According to DFT-PBEsol, a film with its surfaces parallel to the (101) planes of LaPd$_{4}$In$_{2}$ (about 9 Å thick (on the ordered crystal's own axes)) has a unit-cell edge length a of 6.795 Å, a b of 8.858 Å, an avg. NN distance r$_{NN}$ of 2.727 Å and a thickness t measured between outermost atomic centres of 6.815 Å.
According to DFT (r2SCAN), a neutral chlorine interstitial (Cl$_\text{i}$) in Cs$_{2}$IrOCl$_{5}$ (space group Cmcm) (36-atom cell) has a net spin magnetisation per cell of 7 μB and a largest local magnetic moment (spin contribution) of 0.880 μB.
According to vdW-DF-C09, a neutral yttrium-site vacancy (V$_\text{Y}$) in Y$_{2}$NiAl$_{4}$Si$_{2}$ (space group I4/mmm) (36-atom cell, from the pure elements) (remark: doubtful: it includes the strain energy of another functional's geometry) has an E$_{form}$ of 3.34 eV.
According to DFT-PBEsol, a substitutional phosphorus impurity at the oxygen site (P$_\text{O}$) in tetragonal zircon BiVO$_{4}$ (1 in 24) has a net spin magnetisation per cell of 1 μB and a largest local magnetic moment (spin contribution) of 0.384 μB.
At the DFT-PBEsol level, MgLaSn (space group P4/nmm) shows an electronic density of states near the Fermi level (within about 0.4 eV) of 0.732 states/eV per atom.
According to hybrid DFT (HSE06), CsCaCO$_{3}$F (space group P$\bar{6}$2m) has a calculated largest E$_{g}$ near the Fermi energy of 6.384 eV and a calculated gap between the highest occupied and lowest unoccupied levels of 6.384 eV.
According to hybrid DFT (HSE06), the (11$\bar{2}$0) facet of LaZnAsN (space group P6$_{3}$mc) (10.0 Å film) (remark: doubtful: it includes the strain energy of another functional's geometry) has a surface energy of 0.72 J/m^2.
According to DFT-PBEsol, Au6Ag2In (space group C2/m) has an atomic volume of 17.3 Å^3/atom.
At the DFT (r2SCAN) level, Y6Ga2O (space group Fm-3m) shows an atomic volume of 23.7 Å^3/atom.
According to hybrid DFT (HSE06), Ba3RuCu2O9 (space group P-3m1) has an electronic density of states near the Fermi level (within about 0.4 eV) of 0.239 states/eV per atom, a spin polarization near E$_{F}$ of 63.64 % and a largest local magnetic moment (spin contribution) of 1.041 μB.
At the DFT-PBEsol level, the (110) surface of Ta2NbRu3 (space group P4/mmm) (8.6 Å film) shows a workfunction of 4.63 eV.
At the r2SCAN+rVV10 level, a substitutional bismuth impurity at the molybdenum site (Bi$_\text{Mo}$) in W$_{2}$MoTe$_{6}$ (space group P$\bar{6}$m2) (1 in 4) (remark: doubtful: the moment doesn't fit the electron count, so bands are partly filled on this k-mesh) shows a net spin magnetisation per cell of 2.556 μB and a largest local magnetic moment (spin contribution) of 0.472 μB.